{"formula": "HfO2 in the tetragonal P42/nmc phase with 12.5% aluminum and 6.25% tungsten substitution on the cation sublattice", "case": "zero external stress, random alloy modelled by one Hf26Al4W2O64 SQS", "xc": "r2SCAN+rVV10", "remark": "not checked against measurements; the tetragonal cell is distorted, and is tetragonal only on average", "average high-frequency dielectric constant ε∞": 4.66}
{"formula": "La/V co-substituted HfO2 (monoclinic, P21/c) with cation fractions of 6.25% and 6.25%, respectively", "case": "zero external stress, random alloy modelled by one Hf28La2V2O64 SQS", "xc": "r2SCAN+rVV10", "remark": "not checked against measurements", "average high-frequency dielectric constant ε∞": 4.78}
{"formula": "La/V co-substituted ZrO2 (monoclinic, P21/c) with cation fractions of 9.38% and 9.38%, respectively", "case": "zero external stress, random alloy modelled by one Zr26La3V3O64 SQS", "xc": "GGA-PBEsol", "remark": "not checked against measurements", "average high-frequency dielectric constant ε∞": 5.58}
{"formula": "monoclinic (P21/c) ZrO2 with Pr on 12.5% of the cation sites and compensating vacancies on 3.12% of the O sites", "case": "stress-free, one quasi-random Zr28Pr4O62 cell", "xc": "r2SCAN+rVV10", "remark": "not checked against measurements", "average high-frequency dielectric constant ε∞": 4.77}
{"formula": "cation-anion co-doped m-ZrO2 (P21/c), Y on 3.12% of cation sites, H on 1.56% of anion sites", "case": "zero external stress, random alloy modelled by one Zr31YO63H SQS", "xc": "r²SCAN", "remark": "not checked against measurements", "average high-frequency dielectric constant ε∞": 4.83}
{"formula": "Si- and Ti-codoped o-ZrO2 (Pca2₁), Si at 3.12% and Ti at 3.12% of the cation sublattice", "case": "zero external stress, random alloy modelled by one Zr30SiTiO64 SQS", "xc": "r²SCAN", "remark": "not checked against measurements; the polar phase is strongly distorted", "average high-frequency dielectric constant ε∞": 5.00}
{"formula": "lanthanum- and fluorine-doped tetragonal Hf0.5Zr0.5O2 (space group P42/nmc) with La on 12.5% of the cation sites and F on 6.25% of the anion sites", "case": "zero external stress, random alloy modelled by one Hf14Zr14La4O60F4 SQS", "xc": "GGA-PBEsol", "remark": "not checked against measurements; the tetragonal cell is distorted, and is tetragonal only on average", "average high-frequency dielectric constant ε∞": 5.10}
{"formula": "Tm-substituted m-phase ZrO2 (P21/c) with a Tm cation fraction of 6.25% and a compensating O-vacancy fraction of 1.56%", "case": "zero external stress, random alloy modelled by one Zr30Tm2O63 SQS", "xc": "GGA-PBEsol", "remark": "not checked against measurements", "average high-frequency dielectric constant ε∞": 5.21}
{"formula": "ZrO2 in the monoclinic P21/c phase, anion-codoped with N (1.56% of anion sites) and H (1.56% of anion sites)", "case": "Zr32O62NH cell at its equilibrium lattice parameters", "xc": "LDA", "remark": "not checked against measurements", "average high-frequency dielectric constant ε∞": 5.36}
{"formula": "Y-substituted m-phase Hf0.75Zr0.25O2 (P21/c) with an Y cation fraction of 12.5% and a compensating O-vacancy fraction of 3.12%", "case": "zero external stress, random alloy modelled by one Hf21Zr7Y4O62 SQS", "xc": "r²SCAN", "remark": "not checked against measurements", "average high-frequency dielectric constant ε∞": 4.48}
{"formula": "Y/V co-substituted HfO2 (monoclinic, P21/c) with cation fractions of 6.25% and 6.25%, respectively", "case": "zero external stress, random alloy modelled by one Hf28Y2V2O64 SQS", "xc": "LDA", "remark": "not checked against measurements", "average high-frequency dielectric constant ε∞": 5.33}
{"formula": "Sc/P co-substituted Hf0.5Zr0.5O2 (monoclinic, P21/c) with cation fractions of 6.25% and 6.25%, respectively", "case": "zero external stress, random alloy modelled by one Hf14Zr14Sc2P2O64 SQS", "xc": "GGA-PBEsol", "remark": "not checked against measurements", "average high-frequency dielectric constant ε∞": 4.94}
{"formula": "HfO2 in the tetragonal P42/nmc phase with 6.25% calcium and 12.5% tantalum substitution on the cation sublattice", "case": "zero external stress, random alloy modelled by one Hf26Ta4Ca2O64 SQS", "xc": "r2SCAN+rVV10", "remark": "not checked against measurements; the tetragonal cell is distorted, and is tetragonal only on average", "average high-frequency dielectric constant ε∞": 4.71}
{"formula": "HfO2 in the tetragonal P42/nmc phase with 12.5% yttrium and 6.25% tungsten substitution on the cation sublattice", "case": "zero external stress, random alloy modelled by one Hf26Y4W2O64 SQS", "xc": "GGA-PBEsol", "remark": "not checked against measurements; the tetragonal cell is distorted, and is tetragonal only on average", "average high-frequency dielectric constant ε∞": 5.19}
{"formula": "Sc/P co-substituted HfO2 (monoclinic, P21/c) with cation fractions of 3.12% and 3.12%, respectively", "case": "zero external stress, random alloy modelled by one Hf30ScPO64 SQS", "xc": "LDA", "remark": "not checked against measurements", "average high-frequency dielectric constant ε∞": 4.88}
{"formula": "Sr/Mo co-substituted HfO2 (monoclinic, P21/c) with cation fractions of 3.12% and 3.12%, respectively", "case": "zero external stress, random alloy modelled by one Hf30SrMoO64 SQS", "xc": "GGA-PBEsol", "remark": "not checked against measurements", "average high-frequency dielectric constant ε∞": 5.11}
{"formula": "cation-anion co-doped m-ZrO2 (P21/c), Y on 6.25% of cation sites, H on 3.12% of anion sites", "case": "zero external stress, random alloy modelled by one Zr30Y2O62H2 SQS", "xc": "GGA-PBEsol", "remark": "not checked against measurements", "average high-frequency dielectric constant ε∞": 5.24}
{"formula": "Hf0.5Zr0.5O2:(La,H) in the polar Pca2₁ phase, 3.12% cation-site La and 1.56% anion-site H", "case": "zero external stress, random alloy modelled by one Zr16Hf15LaO63H SQS", "xc": "GGA-PBEsol", "remark": "not checked against measurements", "average high-frequency dielectric constant ε∞": 5.34}